Simulation summary

According to HSE06, Ca2MgCdO4 [Cmmm] has a computed E_g of 3.4 eV.
According to HSE06, HgGaAlTe3Se [P1] has a computed E_g of 1.8 eV.
According to HSEsol, HfTi4S3Se7 [P3m1] (on the lattice of HfSn4S3Se7) has a computed E_g of 0.7 eV.
According to HSE06, Ta2WZrC4 [Cmmm] has a computed E_g of 0.0 eV.